{"formula": "the reaction Si3H8* → SiH3SiH2* + SiH3* on Si-terminated TaSi2(10-12) precovered with 3.9 N(CH3)2 per nm²", "case": "1.53 nm² cell", "xc": "RPBE//rev-vdW-DF2", "remark": "not checked against measurements; an adsorbed state may be short-lived; it may split as it lands; the surface itself rearranges; the layer rearranges into a higher form than its reference, and a lower one may exist", "reaction energy (each species adsorbed separately) [eV]": 0.05}
{"formula": "barium-doped Hf₀.₅Zr₀.₅O₂, antipolar orthorhombic phase (Pbca), 6.25% of cation sites doped, 3.12% of oxygen sites vacant as compensation", "case": "lattice-matched to the polar phase's (001) plane under +2% biaxial strain, own minimum-energy orientation, cation disorder from a single Hf₁₅Zr₁₅Ba₂O₆₂ SQS", "xc": "LDA", "remark": "not checked against measurements", "energy relative to the polar Pca21 film [meV per formula unit]": -41.5}
{"formula": "Cs (single atom) / free-standing pristine 1L GaSe", "case": "at the transition state for crossing the sheet", "xc": "r2SCAN+rVV10", "distance from the sheet's mid-plane [Å]": 2.77, "Bader charge of Cs [e]": 0.74, "Hirshfeld moment of Cs [μB]": 0.06, "net spin moment [μB]": 1, "shortest Cs-Se distance [Å]": 3.04, "deformation energy of the sheet [eV]": 6.11}
{"formula": "P on Si's site with added H near the interface of nitrided SiO2 on the polar faces of 4H-SiC", "case": "Si-face 4H-SiC(0001)/nitrided SiO₂ interface 1, 5.8 Å on the 4H-SiC side", "xc": "r2SCAN", "remark": "one site in one model; this method missed its lab check", "P-H bond length (charge state 0) [Å]": 1.624, "harmonic P-H stretch wavenumber (charge state 0) [cm-1]": 1492, "anharmonic P-H stretch wavenumber (charge state 0) [cm-1]": 1504, "harmonic P-D stretch wavenumber (charge state 0) [cm-1]": 1072, "anharmonic P-D stretch wavenumber (charge state 0) [cm-1]": 1079}
{"formula": "regular Al-O bond near the interface of an amorphous Al₂O₃ film on SnO(001)", "case": "0.4 Å into the amorphous Al2O3 from interface 1, total charge 0, reaction: Al-O + H2 → Al-H + H-O", "xc": "r2SCAN+rVV10", "remark": "one path at one site in one model; an end point may not be fully relaxed; may include a change elsewhere in the stack; the products have a lower arrangement; not checked against measurements", "reverse barrier [eV]": 0.29, "reaction energy (final less initial state) [eV]": 0.02}
{"formula": "C1 W1", "sg": "#187", "case": "interstitial oxygen diffusion, approximately isotropic, value for the fastest direction, H₂O and H₂ at 1 bar each, hypothetical dilute solid solution with no compound phases", "xc": "r2SCAN + harmonic transition-state theory", "remark": "not checked against measurements; a lower path may have been missed", "log10 of the permeability in atoms/(m s) (100 °C)": -77.0, "log10 of the permeability in atoms/(m s) (400 °C)": -33.4, "log10 of the permeability in atoms/(m s) (800 °C)": -13.1}
{"formula": "amorphous indium-gallium oxide (1:2 In:Ga)", "case": "Ga atom (bonded to 4 O; 3.80 Å from the defect) at an O vacancy holding one H (charge +1; as H on metal; the missing O was bonded to 1 In and 2 Ga; nearest metals Ga at 1.7 Å, In at 2.0 Å, Ga at 2.6 Å, Ga at 3.3 Å and In at 3.4 Å)", "xc": "LAK on r2SCAN geometries", "remark": "such values missed their lab check; a learned potential made the glass", "quadrupole coupling C_Q of ⁷¹Ga [MHz]": 9.5}
{"formula": "near-interface V_Ga at SiO₂/GaN(11̄00)", "case": "distance from interface 2 into GaN = 3.4 Å, 4 bonds to N", "xc": "HSE06", "remark": "one site in one model; a metastable level; a broken-symmetry spin state; this method missed its lab check", "transition level above valence band of GaN (+1/0) [eV]": 0.75, "transition level below conduction band of GaN (+1/0) [eV]": 2.46, "transition level above valence band of amorphous SiO2 (+1/0) [eV]": 2.02, "transition level below conduction band of amorphous SiO2 (+1/0) [eV]": 5.45}